DFT results

Formula & Case & Theory & Remark & Result \\
\hline
amorphous Al$_2$O$_3$ surface with OH at an areal density of 7.2 nm⁻² & surface O atom (bonded to 3 Al; 3.3 Å below the adsorbate-free surface's top heavy atom) beside intact adsorbed AlMe2(OiPr), adsorbed at an areal density of 0.90/nm² & r2SCAN on r2SCAN+rVV10 geometries & one small patch, and a learned potential made the glass; the surface is metastable, as it has a lower form; a bond of the surface opens & ground-state partial charge on O from Bader analysis -1.67 e; Bader charge on core-ionised O, counting the hole's positive charge -0.95 e \\
(101)-oriented α-cristobalite SiO$_2$ with a single-silanol surface concentration of 4.9 × 10¹⁴ cm⁻² & O atom (in C4H9AlO; bonded to C and Al; accepting an H bond from O) of the adsorbed product of the step O-AlMe(OiPr)* + H → O-AlMe(OCMe2)* + H2 (earlier: AlMe2(OiPr) monomer binds at O-H and loses Me as CH4), adsorbed at an areal density of 0.61/nm² & r2SCAN on r2SCAN+rVV10 geometries & the product may have lower forms & ground-state partial charge on O from Bader analysis -1.39 e; Bader charge on core-ionised O, counting the hole's positive charge -0.79 e; Bader electrons gained by the adsorbate upon core-hole creation (overestimates the charge transfer) 0.12 \\
bare monoclinic-phase HfO$_2$ ($\bar{1}$11) substrate & surface O atom (bonded to 2 Hf, and to Al of the adsorbate; level with the adsorbate-free surface's top heavy atom) beside intact adsorbed AlEt3, adsorbed at an areal density of 0.76/nm² & r2SCAN on r2SCAN+rVV10 geometries & - & ground-state partial charge on O from Bader analysis -1.42 e; Bader charge on core-ionised O, counting the hole's positive charge -0.85 e \\
Y$_2$O$_3$(111) (bixbyite, clean surface) & surface O atom (bonded to H and 3 Y; 0.2 Å above the adsorbate-free surface's top heavy atom) beside reacted acetic acid (split into C2H3O2 (on Y) and H (on O)), adsorbed at an areal density of 0.52/nm² & r2SCAN on r2SCAN+rVV10 geometries & other products may be lower & ground-state partial charge on O from Bader analysis -1.42 e; Bader charge on core-ionised O, counting the hole's positive charge -0.89 e \\
amorphous InGaZnO4 with 6.9 OH per nm² & O atom (bonded to C, and to Ga of the surface; accepting an H bond from O) of intact adsorbed hexafluoroacetylacetone (enol), coverage 0.86 per nm² & r2SCAN on r2SCAN+rVV10 geometries & one small patch, and a learned potential made the glass; the surface is metastable, as it has a lower form; at best metastable, as a reacted form is lower; a bond of the surface opens & ground-state partial charge on O from Bader analysis -1.25 e; Bader charge on core-ionised O, counting the hole's positive charge -0.73 e; Bader electrons gained by the adsorbate upon core-hole creation (overestimates the charge transfer) 0.23 \\